PbGeS3 [Cc] | r2SCAN+rVV10 | density 4.81 g/cm³ | formation energy with respect to competing phases 50 meV/atom | atomisation energy per atom 3.77 eV/atom [observed: PbGeS3 (monoclinic, P21/c): density 5.05 g/cm³]